With HISS, we obtain for a P_O center in monoclinic HfO2 (P21/c) (oxygen site having 3 hafnium neighbours, mean distance 2.08 Å, excess of spin-up over spin-down worth 1 μB at charge +2 and 0 μB at charge +1, charge +1 relaxed to a metastable form) (remark: it has rearranged away from the named sites; one charge is never the lowest (negative U)) a mass-weighted displacement ΔQ between the charge states (+2/+1) of 2.37 amu^½ Å and a largest displacement of an atom between the charge states (+2/+1) of 0.18 Å.

Calculations on a Pt_Si center in 4H-SiC (Si(h) site, total magnetization 1 μ_B (q = +1) and 2 μ_B (q = 0)) with DFT-r2SCAN (remark: the spin is unsure) yield a mass-weighted displacement ΔQ between the charge states (+1/0) of 0.74 amu^½ Å and a largest displacement of an atom between the charge states (+1/0) of 0.07 Å.

Calculations on a P_O center in Ga1 In1 O4 Zn1 (P2/m) (cation-ordered structure, O site coordinated by 2 Ga + 2 Zn (mean distance 2.03 Å), total magnetic moment 1 μB for q = +2 and 0 μB for q = +1) with DD-r2SCAN (remark: one charge is never the lowest (negative U)) yield a mass-weighted displacement ΔQ between the charge states (+2/+1) of 3.33 amu^½ Å and a largest displacement of an atom between the charge states (+2/+1) of 0.15 Å.

Calculations on an O vacancy near the interface of orthorhombic Hf0.5Zr0.5O2(100) on amorphous SiO2 (0.3 Å into the orthorhombic Hf0.5Zr0.5O2 from interface 1, at a site bonded to 1 Hf + 1 Si + 1 Zr) with DFT-HSE06 (remark: one site in one model; this method missed its lab check; includes rebonding) yield a mass-weighted displacement ΔQ between the charge states (+2/0) of 13.4 amu^½ Å.

Calculations on a W_Si center in diamond cubic Si (Fd-3m) (N↑ − N↓ equivalent to 2 μB at q = 0 and 1 μB at q = -1) with DFT-HSE06 yield a mass-weighted displacement ΔQ between the charge states (0/-1) of 0.61 amu^½ Å and a largest displacement of an atom between the charge states (0/-1) of 0.04 Å.

With DFT-HSE06, we obtain for a Sb_Al center in corundum (Al2O3) (N↑ − N↓ equivalent to 1 μB at q = -1 and 0 μB at q = -2) a mass-weighted displacement ΔQ between the charge states (-1/-2) of 2.61 amu^½ Å and a largest displacement of an atom between the charge states (-1/-2) of 0.29 Å.

With DFT-HSE06, we obtain for a W_Hf center in ordered Hf0.5Zr0.5O2 (Pc) (N↑ − N↓ equivalent to 2 μB at q = 0 and 3 μB at q = -1) a mass-weighted displacement ΔQ between the charge states (0/-1) of 4.42 amu^½ Å and a largest displacement of an atom between the charge states (0/-1) of 0.32 Å.

With DFT-HSE06, we obtain for a Zn_i center in zinc-blende Si0.5Ge0.5 (F-43m) (chemically ordered alloy, total spin moment of 1 μ_B in the +1 charge state and 0 μ_B in the 0 charge state) a mass-weighted displacement ΔQ between the charge states (+1/0) of 0.44 amu^½ Å and a largest displacement of an atom between the charge states (+1/0) of 0.02 Å.